Compound, Symmetry, Case, Method, Remark, Result
zinc-blende GaP, -, "N–vacancy defect pair (N(P)–V(P)), ground-state structure at each charge state q", r²SCAN, not checked against measurements, "relaxation volume (charge -1, Fermi level at the valence band top) -40.2 Å³; relaxation volume (charge -1, Fermi level at the conduction band bottom) -37.1 Å³; slope of the formation energy with tensile biaxial strain in the (001) plane (charge -1, Fermi level at the valence band top, minimum over orientations) 148 meV/%; slope of the formation energy with tensile biaxial strain in the (001) plane (charge -1, Fermi level at the valence band top, maximum over orientations) 444 meV/%; slope of the formation energy with tensile strain under uniaxial stress along [110] (charge -1, Fermi level at the valence band top, minimum over orientations) 60 meV/%; slope of the formation energy with tensile strain under uniaxial stress along [110] (charge -1, Fermi level at the valence band top, maximum over orientations) 219 meV/%"
Ni(CO)3 + N2 dissociation channel of the isolated Ni(CO)3(N2) molecule, -, -, ωB97M-V//ωB97X-D3(BJ), not checked against measurements, bond dissociation energy at 0 K 0.18 eV
Cu, "Fm-3m, cubic", tellurium at a substitutional copper site at the extrinsic stacking fault on the (111) plane, r²SCAN, this method missed its lab check, change in the fault energy per 1% of sites (estimated for a dilute random solution) -15.0 mJ/m²
4H-SiC, -, "antisite Si on the C sublattice next to a vanadium atom occupying a Si lattice site, 4H polytype, charge +1, C3v symmetry, atom: the defect's Si, with 3 Si and 1 V as neighbours", RPBE at r2SCAN's lattice, -, "single-atom (Einstein) wavenumber (stiffest axis, with all other atoms held) 459 cm-1"
zinc blende GaN with Ca on 12.5% of the cation sites and Zr on 12.5% of the cation sites, -, "stress-free, one quasi-random Ga36Ca6Zr6N48 cell", GGA-PBEsol, not checked against measurements; sensitive to the k-mesh or electronic state, energy relative to the wurtzite phase 35.6 meV per formula unit
decomposition of surface-bound CHCHC to surface-bound CHC and CH on aluminum-terminated RuAl(100), -, -, rev-vdW-DF2, not checked against measurements, reaction energy (each species adsorbed separately) 1.02 eV
the gas-phase reaction Si(CH3)3(N(C(CH3)(NCH3))(CH3)) → Si(CH3)3(NC(CH3)(NCH3)) + CH3, -, -, a collision-limit estimate on r2SCAN-D4//PBE0-D3(BJ) with Lindemann falloff, "not checked against measurements; a species has a lower, rearranged form", "log10 of an upper bound on the rate constant in s⁻¹ (300 °C, in 100 Pa of N2) -7.3"
gaseous MoCp2(NH2), -, name: amidobis(cyclopentadienyl)molybdenum, ωB97M-V//ωB97X-D3(BJ), -, change in the cation's energy on relaxing from the neutral's geometry -0.22 eV
bare Ru(0001), -, "reaction Ru(tmm)(CO)3 → Ru(tmm)(CO)2* + CO* (Ru(tmm)(CO)3 = tricarbonyl(trimethylenemethane)ruthenium), 1.01 nm² cell, gas at 10 Pa", transition-state theory on rev-vdW-DF2//r2SCAN+rVV10, this method missed its lab check on sticking probabilities; an unconfirmed saddle; the adsorbed molecule has a nearly broken bond; with estimated vibrations, log10 of the rate constant of the reaction from the adsorbed state in s⁻¹ (250 °C) 10.5
"NH2/NH-terminated amorphous Si3N4 (4.3 NH2/nm², 4.3 NH/nm²)", -, "reaction N-H* + HfCl4 → N-HfCl3* + HCl at a full inhibitor layer of acetic acid (bound by AcOH + NH2* → C2H3O2* + NH3; 4.3 per nm²), supercell area of 1.16 nm²", r2SCAN+rVV10, one patch of a glass that a learned potential made; the slab has a lower form, reacting Hf-N distance at the transition state 2.13 Å; reacting N-H distance at the transition state (shorter of two) 1.44 Å; reacting N-H distance at the transition state (longer of two) 5.73 Å; reacting Hf-Cl distance at the transition state 3.83 Å; reacting H-Cl distance at the transition state 1.46 Å
amorphous In-Ga-Zn-O (In:Ga:Zn = 2:3:1), -, "O vacancy (charge +1; the missing O was bonded to 1 In, 1 Ga and 1 Zn; nearest metals In at 1.9 Å, Zn at 2.3 Å, Ga at 2.6 Å, In at 3.0 Å and In at 3.2 Å)", r²SCAN, not checked against measurements; a learned potential made the glass; this form is never the stable one in HSE06, "standard deviation of the whole ESR pattern from In, Ga and H hyperfine splittings 684.0 mT; standard deviation of the whole ESR pattern from In, Ga and H hyperfine splittings (without the nucleus that adds most) 14.1 mT; participation ratio of the spin (as a share of a cell of about 170 atoms) 0.024"
non-crystalline InGaZnO4, -, "O atom (neighbours Ga at 1.80 Å (which has 4 O), Zn at 1.91 Å (4 O), In at 2.18 Å (5 O)), defect-free quenched configuration #1, spectral broadening 1 eV, measured ZnO peak used as the energy calibration standard", r2SCAN with half a core hole, such values missed their lab check; a learned potential made the glass, onset of the O K-edge absorption (where the cross-section reaches 0.25 Mb) 531.88 eV; centroid of the O K-edge absorption (over 528 to 548 eV) 538.96 eV; peak energy of the O K-edge absorption (1st of 2 peaks) 535.2 eV; peak energy of the O K-edge absorption (2nd of 2 peaks) 545.6 eV
gas-phase DEA channel Al(OH2) + e⁻ → Al⁻ + H2O, -, -, r2SCAN-D4//ωB97X-D3(BJ), not checked against measurements; a structure keeps a stray imaginary mode; the neutral has a lower form, thermochemical threshold energy at 0 K -0.22 eV
"polar orthorhombic (Pca21) Hf0.5Zr0.5O2 with La on 6.25% of the cation sites, Ti on 3.12% of the cation sites and compensating vacancies on 1.56% of the O sites", -, "stress-free, one quasi-random Zr15Hf14La2TiO63 cell, single domain, axis 1 the long one and 3 along the polarization as counted from fluorite", LDA, not checked against measurements, elastic constant C44 82 GPa; elastic constant C55 79 GPa; elastic constant C66 113 GPa
HfO2 with the tetragonal P42/nmc structure, -, "polar-phase (001) in-plane lattice, ε∥ = -1%, this phase in its lowest-energy epitaxial orientation", r2SCAN+rVV10, not checked against measurements, shortest edge of the pseudocubic cell 4.968 Å; middle edge of the pseudocubic cell 5.067 Å; longest edge of the pseudocubic cell 5.179 Å
"hydrogen-terminated Si0.5Ge0.5(100) (2×1 reconstruction, one hydrogen atom at each end of every dimer)", -, "band of the Si-Si stretch of Si bonded to three C and Si (mixed with the motion of the slab's own bonds; one mode per cell) at the reacting site after the step Si-H* + SiMe3(NMe2) → Si-SiMe3* + HNMe2, simulation cell of 1.2 nm²", GGA-PBEsol, one random arrangement of the alloy; the product may have lower forms, mean length of the stretching bonds 2.376 Å
isolated system of one neutral phosphorus atom and one neutral molybdenum atom, -, "state: lowest found, energy reference: free atoms", scalar-relativistic PBE0, not checked against measurements, interaction energy (1.1 Å apart) 68.05 eV; interaction energy (1.2 Å apart) 42.81 eV; interaction energy (1.3 Å apart) 26.62 eV; interaction energy (1.4 Å apart) 15.67 eV; interaction energy (1.5 Å apart) 8.427 eV; interaction energy (1.6 Å apart) 3.677 eV
clean Si0.25Ge0.75(001)-2×1, -, "band of the Si-H stretch of SiH bonded to two Ge and Si (one mode per cell) at the reacting site after the step Si2H6(g) → Si2H5* + H* (at the two atoms of one dimer (bare Si and bare Si)), simulation cell of 2.5 nm²", r2SCAN+rVV10, the product may have lower forms, mean length of the stretching bonds 1.493 Å; Cartesian force constant between the bond's two atoms (along the bond) 16.1 eV/Å²
"(NH2 + H)/Si(100)-(2×1) (one pair per dimer, all NH2 on one side of the row)", -, "surface N atom (bonded to 2 H and Si, and to Si of the adsorbate; donating an H bond to N; level with the adsorbate-free surface's top heavy atom) beside intact adsorbed SiH2Cl2, coverage = 0.85/nm2", r2SCAN ΔSCF on r2SCAN+rVV10 geometries, "its lab check passed, but had no case like this; at best metastable, as a reacted form is lower", "core-level N 1s binding energy (from the vacuum level of the adsorbate-free surface, calibrated to one measured line) 403.18 eV"
Y(SH)2 + SH dissociation channel of the isolated Y(SH)3 molecule, -, -, ωB97M-V//ωB97X-D3(BJ), not checked against measurements, bond dissociation energy at 0 K 4.14 eV
"CH3 adsorbed on RhSi(011) (MnP type, b < a < c setting) with Si termination", -, -, detailed balance with unit sticking on optB88-vdW//rev-vdW-DF2, the same calculation in rev-vdW-DF2 missed its lab check on binding energies, log10 of the desorption rate constant in s⁻¹ (200 °C) -10.7; log10 of the desorption rate constant in s⁻¹ (300 °C) -6.1; log10 of the desorption rate constant in s⁻¹ (400 °C) -2.9
amorphous SiO2 terminated with free OH groups at 1.4 per nm², -, "etch step (*O)3Si(OH) + HF(g) + HF(g) → (*O)2SiF(OH) + *OH + HF(g) (HF breaking the Si-O back bond, with a second HF as the proton's relay), at the Si atom initially coordinated to four O atoms at 1.62, 1.63, 1.65 and 1.66 Å, breaking the 1.66 Å bond, 1.45 nm² supercell", r2SCAN+rVV10, "this method missed its lab check on barriers; a higher saddle may lie on the way; a lower adsorbed state, with the proton already passed, may exist; one patch of a glass that a learned potential made; one site of one small amorphous model; the surface is metastable, as it has a lower form", activation barrier (from the adsorbed state) 0.96 eV
CO on P's site in free-standing monolayer phosphorene, -, -, HSE, such values missed their lab check, transition level above valence band (0/-1) 0.86 eV; transition level below conduction band (0/-1) 0.74 eV; transition level relative to the vacuum level (0/-1) -4.60 eV
AlN, "P63mc, hexagonal", "WZ, (10-11)[-12-10] shear loading, other σij = 0", r²SCAN, -, true shear stress (at 1.4% shear strain) 1.86 GPa; true shear stress (at 3.5% shear strain) 4.63 GPa; true shear stress (at 7% shear strain) 9.05 GPa; true shear stress (at 10.5% shear strain) 13.1 GPa; true shear stress (at 14% shear strain) 16.7 GPa; true shear stress (at 17.5% shear strain) 19.7 GPa
epitaxial Zn film lattice-matched in plane to the bare TiN(100) substrate, -, film thickness of 2 monolayers, r2SCAN+rVV10, -, work function 4.36 eV; shortest distance from the first layer to substrate N 2.13 Å; Bader charge per atom of the first layer 0.07 e; magnitude of the top layer's Hirshfeld spin moment per atom 0.00 μB
MgAl2O4 spinel, Fd-3m, "interstitial Cr, with the pure elements as reservoirs", r2SCAN with HSE06 band edges, a lower state may be missing; an unsure finite-size correction; not checked against measurements, formation energy with Fermi level in mid gap 3.82 eV; most stable charge with Fermi level in mid gap 3 e
gaseous SrF, -, name: strontium monofluoride, ωB97X-D3(BJ), -, Sr-F distance 2.100 Å
H3PO4-assisted hydrolysis of the Si–O bond in Si(OH)3-OTi(OH)3 (titanium silicate cluster model) in aqueous solution, -, "3 additional explicit water molecules, 1 M etchant, associative mechanism", LC-ωPBE-D3(BJ)/SMD//B3LYP-D4, "this method missed its lab check; the metal has fewer neighbors than in many solids, so may react far more easily than its film; the metal may hold too few waters; forms with a further bridge, which can be much lower, were left out", "Gibbs energy barrier at 25 °C (largest rise from the reactants or any minimum reached first) 82.3 kJ/mol; log10 of the Eyring rate per bond in s⁻¹ (25 °C, 1 mol/L of etchant) -1.6"
Si-site vacancy at the Hf/Si-terminated surface of the FeB-type HfSi(001) slab, -, "without reconstruction, thermodynamically most stable termination", r²SCAN, not checked against measurements; uses lower magnetic states in which it wasn't relaxed; this ideal face wouldn't be stable in equilibrium, "effective formation energy (against the bulk, stoichiometric crystal at 300 °C) 1.61 eV"
(Ta_MoV_Se) pair in suspended monolayer 2H-MoSe2, -, -, r2SCAN+rVV10, -, most stable charge with Fermi level in mid gap -1 e
gas-phase reaction HfCpCl3 + SiCl(OSiH3)3 → HfCl4 + Si(OSiH3)3(cyclo[CHCHCHCHCH]), -, second reactant: a molecular model of a chloride; surface modeled: silica, PW6B95-D3(BJ)//ωB97X-D3(BJ), not checked against measurements, "activation enthalpy at 298 K (from separated reactants, singlet path) 172.8 kJ/mol"
gaseous WO2S⁻, -, "doublet, anion of: dioxosulfidotungsten", ωB97X-D3(BJ), -, harmonic wavenumber (mode 1 of 6 in ascending order) 67 cm-1; harmonic wavenumber (mode 2 of 6 in ascending order) 203 cm-1; harmonic wavenumber (mode 3 of 6 in ascending order) 304 cm-1; harmonic wavenumber (mode 4 of 6 in ascending order) 517 cm-1; harmonic wavenumber (mode 5 of 6 in ascending order) 938 cm-1; harmonic wavenumber (mode 6 of 6 in ascending order) 988 cm-1